When Ti (Im-3m) is calculated with PBE, the DOS within ~0.2 eV of EF is 2.318 states/eV per atom and the Fermi-surface average of vF is 2.975 10⁵ m/s.

When monoclinic SnSi7C8 (No. 8) is calculated with CHGNet 0.3.0+D3(BJ) (machine-learned potential), the volume is 10.8 Å^3/atom.

We ran RPBE on rhombohedral WTiLi2O6 (No. 146) (-1.2% uniaxial deformation along [0001]) and found that its calculated band gap is 2.88 eV.

We ran HSE06 on tetragonal Pb2ZrTiO6 (PZT 50/50) (No. 99) and found that its calculated Eg^dir is 4.212 eV.

We ran PBE on monoclinic VNbTa2O10 (No. 6) (-1.5% uniaxial deformation along [001]) and found that its a is 3.974 Å, its lattice constant b is 3.831 Å, its c lattice constant is 12.60 Å, its ρ is 5.764 g/cm^3, its average distance from each atom to its closest neighbor is 1.840 Å and its shortest Ta–neighbor distance in the first coordination shell is 1.844 Å.

When a 2D slab of Al6Se5S is calculated with PBEsol, the calculated band gap is 1.96 eV.

We ran Stillinger-Weber (force field) on CdZn3Se4 (Pm) and found that its volume is 23.9 Å^3/atom.

When orthorhombic NiCoFe2 (No. 47) (biaxial ε∥ = +3%, (100) plane) is calculated with PBE, the DOS within ~0.2 eV of EF is 0.999 states/eV per atom, the Fermi-surface average of vF is 2.952 10⁵ m/s, the DOS spin polarization near EF is -57.85 % and the largest local spin magnetic moment μ_spin is 2.614 Bohr magnetons.